| compound | space group | method | density [g/cm³] | mean distance to the nearest neighbour [Å] | lattice constant a [Å] | lattice constant c [Å] | mean distance from Pd to its 8 nearest neighbours [Å] | mean distance from Pt to its 8 nearest neighbours [Å] |
|---|---|---|---|---|---|---|---|---|
| tetragonal Ca2La4Pd5Pt | I4/mmm, No. 139 | r2SCAN meta-GGA | 7.945 | 3.116 | 5.133 | 21.62 | 3.132 | 3.157 |